Simulation summary

According to PBEsol (partly with r2SCAN force constants) + T-matrix and Boltzmann transport, W_Si in 4H-SiC (4H polytype, quasicubic silicon site, +2 charge state, without phonon-electron scattering, orientational average) (remark: the same calculation in r2SCAN missed its lab check on dopants that give free carriers; the defect's scattering is probably a little low; rough, as it's largely extrapolated to long waves; from a small supercell, whose images affect the defect strongly) has a lattice thermal conductivity (LTC) with 1 × 10^21 defects/cm^3 at T = 300 K of 34.3 W m-1 K-1.